Computed values

hexagonal Ni₆In₂SnSb(112̄0) surface in P6̄m2, film thickness 8.3 Å by DFT-LDA => near-Fermi-level density of states (DOS, window half-width ≈ 0.2 eV) 0.674 states/eV per atom
PtGeSb in P21/c, (001) surface, 5.8 Å film by r2SCAN meta-GGA => work function 4.43 eV
rhombohedral Eu₂PI in R3̄m by HSEsol => maximum local spin moment 6.910 μB
rhombohedral Ti₂GaC(112̄0) surface in R3m, film thickness 6.1 Å by r2SCAN+SOC (remark: doubtful: it includes the strain energy of another functional's geometry) => γ_surf 2.37 J/m^2
orthorhombic barium cobaltite(100) surface in Cmcm, film thickness 8.5 Å by HSE06 hybrid DFT (remark: doubtful) => EA 4.62 eV
A15 Mo₃Ge, Re_Ge center, 1/8 substitution by r2SCAN+SOC => near-Fermi-level density of states (DOS, window half-width ≈ 0.4 eV) 0.580 states/eV per atom
KAu2AsSe4 in I222 by r2SCAN meta-GGA => calculated band gap 0.73 eV
RaHfS3 in Amm2, neutral O interstitial, 30-atom cell, from the pure elements by r2SCAN meta-GGA (remark: doubtful: it includes the strain energy of another functional's geometry) => formation energy E_f -1.04 eV